DFT results

CuPt-ordered InGaP$_2$ (space group R3m)
functional: r2SCAN
√⟨u²⟩ per Cartesian component for In at 298 K: 0.096 Å
√⟨u²⟩ per Cartesian component for Ga at 298 K: 0.090 Å
√⟨u²⟩ per Cartesian component for P at 298 K: 0.087 Å

hexagonal rhodium monoboride
functional: r2SCAN
√⟨u²⟩ per Cartesian component for Rh at 298 K: 0.057 Å
√⟨u²⟩ per Cartesian component for B at 298 K: 0.075 Å

gamma-LiFeO2 (space group I41/amd)
functional: r²SCAN+U
√⟨u²⟩ per Cartesian component for Li at 298 K: 0.134 Å
√⟨u²⟩ per Cartesian component for Fe at 298 K: 0.066 Å
√⟨u²⟩ per Cartesian component for O at 298 K: 0.072 Å

TiSn$_2$O$_6$ (space group P4$_2$/mnm)
functional: r2SCAN
√⟨u²⟩ per Cartesian component for Ti at 298 K: 0.063 Å
√⟨u²⟩ per Cartesian component for Sn at 298 K: 0.056 Å
√⟨u²⟩ per Cartesian component for O at 298 K: 0.072 Å

F6Na2U (space group P-3)
functional: r²SCAN+U
√⟨u²⟩ per Cartesian component for Na at 298 K: 0.150 Å
√⟨u²⟩ per Cartesian component for U at 298 K: 0.073 Å
√⟨u²⟩ per Cartesian component for F at 298 K: 0.114 Å

SrMg$_2$(AsO$_4$)$_2$ (space group P$\bar{1}$)
functional: r2SCAN
√⟨u²⟩ per Cartesian component for Sr at 298 K: 0.092 Å
√⟨u²⟩ per Cartesian component for Mg at 298 K: 0.086 Å
√⟨u²⟩ per Cartesian component for As at 298 K: 0.072 Å
√⟨u²⟩ per Cartesian component for O at 298 K: 0.095 Å

Tl$_2$TeI$_6$ (space group P2$_1$/c)
functional: r²SCAN+rVV10
√⟨u²⟩ per Cartesian component for Tl at 298 K: 0.234 Å
√⟨u²⟩ per Cartesian component for Te at 298 K: 0.162 Å
√⟨u²⟩ per Cartesian component for I at 298 K: 0.192 Å

Zr$_3$Fe (space group C2/m)
functional: r2SCAN
√⟨u²⟩ per Cartesian component for Zr at 298 K: 0.086 Å
√⟨u²⟩ per Cartesian component for Fe at 298 K: 0.094 Å

Sc$_5$Ge$_3$ (space group P6$_3$/mcm)
functional: r2SCAN
√⟨u²⟩ per Cartesian component for Sc at 298 K: 0.080 Å
√⟨u²⟩ per Cartesian component for Ge at 298 K: 0.078 Å

skutterudite cobalt triarsenide
functional: r2SCAN
√⟨u²⟩ per Cartesian component for Co at 298 K: 0.055 Å
√⟨u²⟩ per Cartesian component for As at 298 K: 0.064 Å

PdSnS (space group Pca2$_1$)
functional: r2SCAN
√⟨u²⟩ per Cartesian component for Pd at 298 K: 0.071 Å
√⟨u²⟩ per Cartesian component for Sn at 298 K: 0.078 Å
√⟨u²⟩ per Cartesian component for S at 298 K: 0.078 Å

IrF3 (space group Fd-3m)
functional: r2SCAN
√⟨u²⟩ per Cartesian component for Ir at 298 K: 0.078 Å
√⟨u²⟩ per Cartesian component for F at 298 K: 0.121 Å

Ba$_2$FeSbS$_5$ (space group Pnma)
functional: r²SCAN+rVV10
√⟨u²⟩ per Cartesian component for Ba at 298 K: 0.109 Å
√⟨u²⟩ per Cartesian component for Fe at 298 K: 0.101 Å
√⟨u²⟩ per Cartesian component for Sb at 298 K: 0.111 Å
√⟨u²⟩ per Cartesian component for S at 298 K: 0.112 Å

CaBi2Te4 (space group R-3m)
functional: r²SCAN+rVV10
√⟨u²⟩ per Cartesian component for Ca at 298 K: 0.110 Å
√⟨u²⟩ per Cartesian component for Bi at 298 K: 0.118 Å
√⟨u²⟩ per Cartesian component for Te at 298 K: 0.107 Å

yttrium oxytungstate (Y$_2$WO$_6$) (space group P2$_1$2$_1$2$_1$)
functional: r2SCAN
√⟨u²⟩ per Cartesian component for Y at 298 K: 0.070 Å
√⟨u²⟩ per Cartesian component for W at 298 K: 0.061 Å
√⟨u²⟩ per Cartesian component for O at 298 K: 0.083 Å

Sr3Al2WO9 (space group P-3m1)
functional: r2SCAN
√⟨u²⟩ per Cartesian component for Sr at 298 K: 0.073 Å
√⟨u²⟩ per Cartesian component for Al at 298 K: 0.060 Å
√⟨u²⟩ per Cartesian component for W at 298 K: 0.049 Å
√⟨u²⟩ per Cartesian component for O at 298 K: 0.076 Å

Na2Si2O5 (space group Pbcn)
functional: r2SCAN
√⟨u²⟩ per Cartesian component for Na at 298 K: 0.114 Å
√⟨u²⟩ per Cartesian component for Si at 298 K: 0.078 Å
√⟨u²⟩ per Cartesian component for O at 298 K: 0.113 Å

ZnNiP$_4$O$_{12}$ (space group C2/c)
functional: r²SCAN+U
√⟨u²⟩ per Cartesian component for Zn at 298 K: 0.085 Å
√⟨u²⟩ per Cartesian component for Ni at 298 K: 0.074 Å
√⟨u²⟩ per Cartesian component for P at 298 K: 0.073 Å
√⟨u²⟩ per Cartesian component for O at 298 K: 0.101 Å

Mg$_2$ZrO$_4$ (space group C2/m)
functional: r2SCAN
√⟨u²⟩ per Cartesian component for Mg at 298 K: 0.074 Å
√⟨u²⟩ per Cartesian component for Zr at 298 K: 0.066 Å
√⟨u²⟩ per Cartesian component for O at 298 K: 0.078 Å

CaY$_2$Te$_4$ (space group Imma)
functional: r²SCAN+rVV10
√⟨u²⟩ per Cartesian component for Ca at 298 K: 0.109 Å
√⟨u²⟩ per Cartesian component for Y at 298 K: 0.103 Å
√⟨u²⟩ per Cartesian component for Te at 298 K: 0.104 Å

Cu2MnSiTe4 (space group I-42m)
functional: r²SCAN+rVV10
√⟨u²⟩ per Cartesian component for Cu at 298 K: 0.133 Å
√⟨u²⟩ per Cartesian component for Mn at 298 K: 0.128 Å
√⟨u²⟩ per Cartesian component for Si at 298 K: 0.103 Å
√⟨u²⟩ per Cartesian component for Te at 298 K: 0.109 Å

Mg$_3$HgTe$_4$ (space group P$\bar{4}$3m)
functional: r²SCAN+rVV10
√⟨u²⟩ per Cartesian component for Mg at 298 K: 0.150 Å
√⟨u²⟩ per Cartesian component for Hg at 298 K: 0.179 Å
√⟨u²⟩ per Cartesian component for Te at 298 K: 0.139 Å

Sc4InN3 (space group P63/mmc)
functional: r2SCAN
√⟨u²⟩ per Cartesian component for Sc at 298 K: 0.059 Å
√⟨u²⟩ per Cartesian component for In at 298 K: 0.086 Å
√⟨u²⟩ per Cartesian component for N at 298 K: 0.064 Å

pyrite-type ruthenium(IV) sulfide
functional: r2SCAN
√⟨u²⟩ per Cartesian component for Ru at 298 K: 0.048 Å
√⟨u²⟩ per Cartesian component for S at 298 K: 0.055 Å